We ran HSE06 on r2SCAN+rVV10 geometries on an unsupported 6-cation-layer (001) slab cleaved from ferroelectric o-Hf₀.₅Zr₀.₅O₂ (Pca21) (polar axis c, Hf and Zr in alternate planes, with 1 × (O replaced by NH) on each face per 26 Å² cell, faces named by its polarization as cut) (remark: not checked against measurements; the film left that phase as it relaxed, and what it became depends on the search; sensitive to the arrangement of H) and found that its vacuum level at the polarization's positive face minus that at its negative face is 0.33 eV.

When an unsupported 6-cation-layer (001) slab cleaved from ferroelectric o-ZrO₂ (Pca21) (polar direction [001], HCl taken up on top and bottom (2 each per 27 Å² cell), faces identified by the polarization of the freshly cut slab) is calculated with PBEsol on r2SCAN+rVV10 geometries (remark: not checked against measurements; the film left that phase as it relaxed, and what it became depends on the search; sensitive to the arrangement of H), the vacuum level at the polarization's positive face minus that at its negative face is -0.01 eV.

We ran HSE06 on r2SCAN+rVV10 geometries on an unsupported 6-cation-layer (011) slab cleaved from ferroelectric o-HfO₂ (Pca21) (polar axis: c, cell area: 37 Å², adsorbed H₂O: 3 per face, H⁺ moved from positive to negative face: 1) (remark: not checked against measurements; some molecules are loosely bound and turn easily; sensitive to the arrangement of H) and found that its vacuum level at the polarization's positive face minus that at its negative face is -0.14 eV and its change in ionisation energy from the bare film (from the bulk band edge, mean of both faces) is -0.04 eV.

We ran LDA on r2SCAN+rVV10 geometries on free-standing wz-GaN(0001) (bulk space group P6_3mc, thickness of 3 cation layers) ((2×2) surface cell of 35 Å², F⁻ added to the positive face and H⁺ to the negative face, 3 of each) (remark: not checked against measurements; sensitive to the arrangement of H) and found that its vacuum level at the polarization's positive face minus that at its negative face is 3.23 eV.